Computed values

compound, space group, theory, theoretical bandgap [eV]
Cd1 K2 Sb2 Sr1, P-4m2, LDA, 0.5
Au4Hg3, Immm, HSEsol, 0.0